Simulation summary

According to LDA+SOC, the (10-10) face of trigonal CoAl5 (P-3m1) (4.9 Å film) (remark: doubtful) has a net magnetization of 0.06 μ_B/atom. At the PBEsol level, Ir6NiGa5 (Immm) shows a V/N of 13.5 Å^3/atom. At the PBEsol level, Cu substituting for Zn in RbNaZnS2 (C2/c) (1 in 6) shows a ΔE_sub of 1.78 eV. At the WC level, Ag replacing Mg (Ag_Mg) in wurtzite magnesium selenide (1 in 24) shows a M_tot per cell of 1 μ_B and a highest spin moment of any atom of 0.304 μ_B.